DFT results

Ca2BaP2 (10-11) surface (P-3m1, no. 164), 3.6 Å film; r²SCAN+D3(BJ)-ATM+SOC; EA: 1.6 eV